DFT results

Mg3AsN [Ibca] by r2SCAN → formation energy -0.65 eV atom⁻¹
Heusler Co2NbGa by r2SCAN → formation energy -0.34 eV atom⁻¹
Zr2Co2Ga3Al7 [Cmm2] by r2SCAN → formation energy -0.49 eV atom⁻¹
Hf2ZnSbAs2 [P-4m2] by LDA → formation energy -0.64 eV atom⁻¹
GaVO4 [C2/m] by PBEsol → formation energy -2.15 eV atom⁻¹
SrHf2N3 [P-3m1] by PBEsol → formation energy -1.66 eV atom⁻¹
Ba2Sc2O5 [P4/mmm] by PBEsol → formation energy -3.21 eV atom⁻¹
Ag2CdGeS4 [Pna21] by HSE06 → formation energy -0.46 eV atom⁻¹